Calculated properties

| compound | theory | remark | result |
|---|---|---|---|
| N-terminated Ta2N(0001)–Sn(100) interface | r2SCAN+rVV10 | - | interfacial cleavage energy 0.930 J/m2; work of adhesion (limited to the metal's work of cohesion) 0.928 J/m2; interface spacing 2.03 Å |
| rhombohedral CuAlO2(01-12) grown on SiC(110) (F-43m) | r2SCAN+rVV10 | - | work of separation (WoS) 2.00 J/m2; shortest nearest-neighbour distance across the interface 1.68 Å; potential step due to the interface dipole -0.789 eV |
| corundum-type Al2O3(11−20)–W(110) interface | r2SCAN+rVV10 | this method failed a lab check: a work of adhesion's change between two substrates | interfacial cleavage energy 2.09 J/m2; work of adhesion (limited to the metal's work of cohesion) 2.09 J/m2; θ_c 118 ° |
| cubic InP(110) grown on tetragonal MgH2(110) | r2SCAN+rVV10 | - | work of separation (WoS) 0.486 J/m2; shortest nearest-neighbour distance across the interface 1.45 Å; potential step due to the interface dipole 0.646 eV |
| polar orthorhombic ZrO2(100) grown on rhombohedral Ga2O3(01-12) | r2SCAN+rVV10 | - | work of separation (WoS) 2.44 J/m2; shortest nearest-neighbour distance across the interface 1.92 Å; potential step due to the interface dipole -0.0298 eV |
| P-3m1 Ta2C(01-11) on Pm-3m NbO(100) | r2SCAN+rVV10 | - | work of separation (WoS) 4.32 J/m2; shortest nearest-neighbour distance across the interface 2.25 Å; work function of Ta2C minus that of NbO 1.09 eV |
| α-Ta(110) grown on orthorhombic Pd3S(001) | r2SCAN+rVV10 | - | work of separation (WoS) 4.21 J/m2; shortest nearest-neighbour distance across the interface 2.56 Å; work function of Ta minus that of Pd3S 0.670 eV |
| rutile-type GeO2(110)–Rh(001) interface | r2SCAN+rVV10 | this method failed a lab check: a work of adhesion's change between two substrates | interfacial cleavage energy 1.73 J/m2; work of adhesion (limited to the metal's work of cohesion) 1.73 J/m2; θ_c 116 ° |
| F-43m YPtSb(110) on P-4m2 CdZnTe2(100) [zincblende (110)] | r2SCAN+rVV10 | - | work of separation (WoS) 1.35 J/m2; shortest nearest-neighbour distance across the interface 2.80 Å; potential step due to the interface dipole -0.0736 eV |
| hexagonal BN(0001) grown on cubic AlSb(110) | r2SCAN+rVV10 | - | work of separation (WoS) 0.222 J/m2; shortest nearest-neighbour distance across the interface 3.59 Å; potential step due to the interface dipole -0.227 eV |
| LiYF4(101)–Hf(0001) interface | r2SCAN+rVV10 | this method failed a lab check: a work of adhesion's change between two substrates | interfacial cleavage energy 0.820 J/m2; work of adhesion (limited to the metal's work of cohesion) 0.820 J/m2; θ_c 128 ° |
| cubic In2O3(100) grown on cubic Rb2PtCl6(100) | r2SCAN+rVV10 | - | work of separation (WoS) 0.661 J/m2; shortest nearest-neighbour distance across the interface 2.57 Å; potential step due to the interface dipole 2.01 eV |
| cubic NbN(100) grown on tetragonal FePt(001) | r2SCAN+rVV10 | - | work of separation (WoS) 2.86 J/m2; shortest nearest-neighbour distance across the interface 2.48 Å; work function of NbN minus that of FePt -1.99 eV |
| rhombohedral Ge4As2Te7(0001) grown on tetragonal Sr4As2O(001) | r2SCAN+rVV10 | - | work of separation (WoS) 0.538 J/m2; shortest nearest-neighbour distance across the interface 3.39 Å; potential step due to the interface dipole 0.936 eV |
| Cmcm SrSn(010) on Fm-3m Pb(111) | r2SCAN+rVV10 | - | work of separation (WoS) 0.846 J/m2; shortest nearest-neighbour distance across the interface 3.16 Å; work function of SrSn minus that of Pb -1.52 eV |
| cubic TiW(110) [bcc (110)] grown on cubic BN(110) | r2SCAN+rVV10 | this method failed a lab check: work of separation | work of separation (WoS) 3.60 J/m2 |